Calculated properties

* tetragonal Sn<sub>2</sub>Pd<sub>2</sub>TiZr (space group P-4m2, no. 115), at 4 gigapascals: PET-MAD-S 1.6 (machine-learned potential) lowest optical phonon at the zone centre (negative if imaginary) 101.2 cm⁻¹